AmOCl (americium oxychloride) [P4/nmm, no. 129], (101) facet, 6.8 Å film / HSE06 / valence band maximum below the vacuum level: 4.53 eV
Al<sub>4</sub>PAs<sub>3</sub> [P3m1, no. 156], (11-20) facet, 6.0 Å film / HISS / valence band maximum below the vacuum level: 6.26 eV